First-principles data

crystal	symmetry	case	functional	remark	result
hexagonal ruthenium metal (Ru)	P63/mmc	cleavage along a (0001) plane doped with Te at Ru sites, Te in the uncleaved crystal, Te areal density 3.95 nm⁻², i.e. 1 per 4 primitive 2D cells, uncharged cell, interlayer spacing 2.13 Å at the cut	r²SCAN	-	q_Bader(Te) 0.33 e; nearest Te–Ru separation 2.704 Å; expansion perpendicular to the sheet 0.11 Å
ZnInGaO4	R3m	vacancy on O's site, ordered model, (1 Ga + 3 In)-coordinated O site, charge +2	HSE06 (partly with r2SCAN force constants) + T-matrix	not checked against measurements; the defect's scattering is probably a little low; a charged defect's resonance can depend on the cell's size; the real, disordered material conducts heat much less well; a lower structure may have been missed; this charge state may not be the stable one	minimum resonant phonon-scattering frequency, sharp or broad, from the phase shifts δ(ω) 2.5 THz
reaction TiCpCl3* + SiI3* → TiCpCl2* + SiClI3* on Si/Ti-terminated Ti5Si3(0001)	-	-	harmonic transition-state theory on r2SCAN+rVV10//rev-vdW-DF2	the same calculation in rev-vdW-DF2 missed its lab check on barriers; run without spin, with rev-vdW-DF2's change with spin added; the program warned about an electronic state; the path may rise further; a much lower path may exist; only an estimate, as no saddle converged; further bonds break past the saddle	log10(kf/s⁻¹) at 200 °C, per site at unit coverages -9.6; log10(kf/s⁻¹) at 300 °C, per site at unit coverages -5.7; log10(kf/s⁻¹) at 400 °C, per site at unit coverages -3.0
cubic zirconium monocarbide (ZrC)	Fm-3m	shear plane (111), shear direction [11-2], remaining stresses zero	RPBE	past the first instability in r2SCAN	Cauchy shear stress at 17.5% shear strain 27.6 GPa; Cauchy shear stress at 21% shear strain 31.9 GPa; Cauchy shear stress at 24.5% shear strain 35.7 GPa; Cauchy shear stress at 28% shear strain 38.8 GPa; Cauchy shear stress at 31.5% shear strain 41.4 GPa; Cauchy shear stress at 35% shear strain 43.0 GPa
second transition state in the aqueous cleavage of the Ti-N bond of Ti(OH)3-NHTi(OH)3 (a cluster model of the oxidised surface of a nitride of Ti) by Cl⁻	-	3 further explicit waters, etchant at 1 mol/L, a path on which the metal first binds the new group; at this point: Ti-N breaks	ωB97M-V/SMD//B3LYP-D4	-	Wiberg bond index of the Ti–N bond to the leaving group 0.07; IAO net charge q(Ti) of the central atom 1.33 e; IAO atomic charge on the departing N atom -0.92 e
isolated Re atom on defective free-standing ML 1H-MoSe2 (one V_Se, upper Se sublayer)	-	-	HSE06+rVV10 on r2SCAN+rVV10 geometries	the same calculation in r2SCAN+rVV10 missed its lab check; the top is a crossing of two electronic states	ETS (through-sheet penetration, free atom = 0) -1.06 eV; energy of the penetration transition state referenced to the adatom on the pristine sheet -0.05 eV
reaction Mo((CH3)3CN)2(N(CH3)2)2* → Mo((CH3)3CN)2(CH3NCH2)(N(CH3)2)* + H* on Si-terminated Mo5Si3(110)	-	-	harmonic transition-state theory on RPBE//rev-vdW-DF2	the reactant is unbound in this method, so this means little	base-10 logarithm of the forward reaction rate constant in s⁻¹ at 200 °C -12.4; base-10 logarithm of the forward reaction rate constant in s⁻¹ at 300 °C -8.4; base-10 logarithm of the forward reaction rate constant in s⁻¹ at 400 °C -5.5
amorphous indium gallium zinc oxide with an atomic ratio of In:Ga:Zn = 2:3:1	-	O atom (neighbours Ga at 1.92 Å (which has 4 O), Zn at 1.98 Å (4 O), In at 2.13 Å (5 O), Ga at 2.17 Å (5 O); 2.05 Å from the defect) at an O vacancy with one H 3.4 Å away (charge 0; as H on metal; the missing O was bonded to 2 In and 2 Ga; the metals nearest to the vacant site are In at 2.2 Å, In at 2.3 Å, Zn at 2.4 Å, In at 2.7 Å and Ga at 3.2 Å)	LAK on r2SCAN geometries	not checked against measurements; a learned potential made the glass; this form is never the stable one in HSE06	A_iso(¹⁷O) -51.9 MHz; ¹⁷O HFC tensor principal value of least magnitude -45.1 MHz; principal ¹⁷O HFCC (middle in magnitude) -45.4 MHz; ¹⁷O HFC tensor principal value of greatest magnitude -65.2 MHz
8-formula-unit perovskite BaTiO3 cell containing 1 La and 1 Na in place of Ba atoms	-	Cm symmetry, lowest in energy of the configurations tested, zero-stress cell, axes apc ≤ bpc ≤ cpc, single domain at constant strain and 0 K	GGA-PBEsol	the same calculation in r2SCAN+rVV10 missed its lab check; functionals disagree over twofold along one direction; the cell is polar, so this may be a frozen ferroelectric's response	static relative permittivity εr (lowest principal value) 49.7; intermediate principal static relative permittivity 105; static relative permittivity εr (maximum principal value) 143
C on Si's site near the interface of pseudomorphic Si0.75Ge0.25 on Si(001)	-	Si side of interface 1, 2.0 Å in, site bound to 4 Si	HSE06	one site in one model	total spin moment in charge state 0 0.00 μ_B; closest-neighbor bond length of the C atom, to Si, charge state 0 2.002 Å; net atomic charge on the C atom from IAO population analysis, charge state 0 -0.82 e
beta-Ga2O3 (010) (clean surface)	-	surface Ga atom (bonded to 5 O; 1.7 Å below the adsorbate-free surface's top heavy atom) beside reacted AlCl3 (split into AlCl2 (on Ga and O) and Cl (on Ga)), at a coverage of 0.73/nm²	r2SCAN ΔSCF on r2SCAN+rVV10 geometries	its lab check passed, but had no case like this; the surface is metastable, as it has a lower form; its calibration, in a metal, may not carry over; other products may be lower	Ga 2p3/2 binding energy (referenced to the vacuum level of the adsorbate-free surface, calibrated to one measured line) 1123.68 eV
polar orthorhombic (Pca21) Hf0.5Zr0.5O2 with Zn on 3.12% of the cation sites and compensating vacancies on 1.56% of the O sites	-	(111) film at 0% biaxial strain, one quasi-random Zr16Hf15ZnO63 cell, lowest unconstrained path found for polarization reversal in 32 formula units	r2SCAN+rVV10	-	transition-state cell volume normalized per cation site 33.52 Å3; calculated Eg (at the transition state) 4.37 eV
alpha-cristobalite SiO2 (101) surface, single silanol coverage 4.9 /nm²	-	reaction O-Co(C5H5)* + iPrOH → O-Co(OiPr)* + CpH (co-reactant's ligand exchange; following O-H* + CoCp2 → O-Co(C5H5)* + CpH; the grafted Co is bonded to one O and one OH of the surface), in-plane supercell area 1.63 nm²	r2SCAN+rVV10	a second program differs on some of this step's energies; the reference surface isn't in its lowest form; the reference surface relaxed to a lower form	zero-point energy correction to the reaction energy from the separated reactants to the separated products -0.04 eV
single Mo adatom at a B step (with a triangular microfacet) of fcc Co(111)	-	-	RPBE	the adatom is metastable, as it's lower once it enters or rearranges the surface; functionals disagree on its spin	nearest-neighbor Co distance at the step foot 2.38 Å; q_Bader at the step foot 0.38 e; absolute Hirshfeld spin magnetic moment at the base of the step 1.07 μ_B
cubic cobalt monoaluminide (CoAl)	Pm-3m	shear plane (123), shear direction [-1-11], remaining stresses zero	r²SCAN	-	bond length d of the most stretched Co–Co pair at a shear strain of 17.5% 3.129 Å; bond length d of the most stretched Co–Co pair at a shear strain of 21% 3.194 Å; bond length d of the most stretched Co–Co pair at a shear strain of 24.5% 3.260 Å; bond length d of the most stretched Co–Co pair at a shear strain of 28% 3.325 Å; bond length d of the most stretched Co–Co pair at a shear strain of 31.5% 3.386 Å; bond length d of the most stretched Co–Co pair at a shear strain of 35% 3.443 Å
wurtzite AlN	P63mc	C on Al's site, net spin 1 μB at charge +2 and 0 μB at charge +1	DD-r2SCAN	one vibration describes it poorly; from an extrapolated curve; such barriers missed their lab check, and real ones can be far lower	Marcus activation energy for hole capture by the defect in charge state +1 0.11 eV